{"formula": "ZnTiGa₂", "sg": "P4/mmm", "case": "constrained to the MgTiGa₂ lattice", "xc": "WC", "ΘD (elastic) [K]": 370.8}
{"formula": "MgSc₂Se₄", "sg": "I-4", "xc": "PBEsol", "ΘD (elastic) [K]": 161.2}
{"formula": "Cu₈Sn₃", "sg": "C2/m", "xc": "PBEsol", "ΘD (elastic) [K]": 233.5}
{"formula": "Heusler FeCo₂Ga", "xc": "PBEsol", "ΘD (elastic) [K]": 486.5}
{"formula": "Ba₂Zn₂In", "sg": "C2/c", "xc": "PBEsol", "ΘD (elastic) [K]": 162.8}
{"formula": "Mn₅Ga₂Ge", "sg": "I-4m2", "xc": "PET-OMat-S (machine-learned potential)", "remark": "not the ground state", "ΘD (elastic) [K]": 452.5}
{"formula": "TiNb₃B₄", "sg": "Pmm2", "xc": "PBEsol", "ΘD (elastic) [K]": 803.6}
{"formula": "GaBAs₂", "sg": "R3m", "xc": "r²SCAN", "ΘD (elastic) [K]": 447.4}
{"formula": "Sr₂SiO₄", "sg": "I4/mmm", "xc": "PBEsol", "ΘD (elastic) [K]": 577.4}
{"formula": "CsHg₂GaTe₄", "sg": "I222", "case": "constrained to the CsHg₂InTe₄ lattice", "xc": "PBEsol", "ΘD (elastic) [K]": 101.4}
{"formula": "La₃Cu₂Zn₄", "sg": "C2/m", "xc": "PBEsol", "ΘD (elastic) [K]": 223.1}
{"formula": "YGeSi", "sg": "Cmcm", "xc": "PBEsol", "ΘD (elastic) [K]": 388.2}
{"formula": "ordered Si₀.₅Ge₀.₅", "sg": "P3m1", "xc": "r²SCAN", "ΘD (elastic) [K]": 476.3}
{"formula": "Sn6SSeTe4", "sg": "Cm", "xc": "r²SCAN", "remark": "doubtful: it relaxed to a cell whose proportions differ from the given one's by over 8%", "ΘD (elastic) [K]": 89.51}
{"formula": "ZnNiO₂", "sg": "Pmmm", "xc": "rigid-ion Morse (force field)", "ΘD (elastic) [K]": 636.6}
{"formula": "Nb₃VCo₂Si₄", "sg": "C2", "xc": "r²SCAN", "ΘD (elastic) [K]": 609.9}
{"formula": "Li₂MgI₄", "sg": "Cmmm", "xc": "vdW-DF2", "ΘD (elastic) [K]": 178.8}
{"formula": "PbGeTeO6", "sg": "P-6c2", "xc": "r²SCAN", "ΘD (elastic) [K]": 371.3}
{"formula": "K₂PbAs₂", "sg": "Ibam", "xc": "r²SCAN", "ΘD (elastic) [K]": 126.5}
{"formula": "WN2", "sg": "R-3m", "xc": "BEEF-vdW", "ΘD (elastic) [K]": 361.0}
{"formula": "Fe₃Ni", "sg": "Cmmm", "xc": "MACE-MPA-0 (machine-learned potential)", "ΘD (elastic) [K]": 432.8}
{"formula": "BaMgAg2Au3", "sg": "C2", "xc": "r²SCAN", "ΘD (elastic) [K]": 180.7}
{"formula": "RhRu₄Ni₃", "sg": "P2/m", "xc": "r²SCAN", "ΘD (elastic) [K]": 509.0}
{"formula": "TiTaCo5Pt", "sg": "Pmm2", "xc": "PBEsol", "ΘD (elastic) [K]": 498.1}
{"formula": "Ba4BiTe2Br", "sg": "I4/mmm", "xc": "r²SCAN", "ΘD (elastic) [K]": 165.6}
{"formula": "Na₂MgSnSSe₃", "sg": "Cm", "xc": "PBEsol", "ΘD (elastic) [K]": 145.5}
{"formula": "AlO", "sg": "Imm2", "xc": "HSE06", "ΘD (elastic) [K]": 604.5}
{"formula": "TiTa₂Mo", "sg": "F-43m", "xc": "EAM (force field)", "ΘD (elastic) [K]": 313.7}
{"formula": "Ca₂PtCuAl₄", "sg": "Amm2", "case": "constrained to the Ba₂PtCuAl₄ lattice", "xc": "PBEsol", "ΘD (elastic) [K]": 266.5}
{"formula": "Ni₃Bi", "sg": "I4/mmm", "xc": "r²SCAN", "ΘD (elastic) [K]": 245.9}
{"formula": "CsCoS₂", "sg": "R3m", "xc": "r²SCAN", "ΘD (elastic) [K]": 345.7}
{"formula": "Hf₂Pd₃Au₄", "sg": "C2/m", "xc": "PBEsol", "ΘD (elastic) [K]": 259.3}